First-principles data

extra carbon atom in an interstitial position near the Al₂O₃/SiC(0001) boundary (4H polytype), 2.8 Å into the amorphous Al2O3 from interface 1, the Si face, (0001), of 4H-SiC against Al2O3, bonded to 1 Al + 2 O at charge +2, bonded to 2 Al + 1 H + 1 O at charge -2 / HSE06 (remark: one site in one model; its rebonding leaves an atom further out short of a bond; the defect moves or rebonds away from this site; this method missed its lab check) / one third of the trace of the 29Si hyperfine tensor A, atom with the most spin, charge state -1: -516.1 MHz
H interstitial close to the Si(110)/SiO₂ interface, 0.3 Å into Si from interface 1, 1 Si bonds at q = +1, 1 Si bonds at q = -1 / HSE06 (remark: one site in one model; its rebonding leaves an atom further out short of a bond; this method missed its lab check) / one third of the trace of the 29Si hyperfine tensor A, atom with the most spin, charge state 0: -341.7 MHz